Calculated properties

According to HSE06 on r2SCAN geometries, an O atom (bonded to 1 Ga and 3 Zn; 2.94 Å from the defect) at an O vacancy holding one H (charge +1; as H on metal; the missing O was bonded to 1 In, 1 Ga and 1 Zn; nearest metals Zn at 1.8 Å, In at 2.0 Å, Ga at 2.8 Å, Zn at 3.0 Å and Zn at 3.3 Å) in low-density a-InGaZnO4 (ρ = 5.24 g/cm³) (remark: such values missed their lab check; a learned potential made the glass; the structure isn't a minimum in HSE06) has a nuclear quadrupole coupling constant C_Q of ¹⁷O of 3.12 MHz.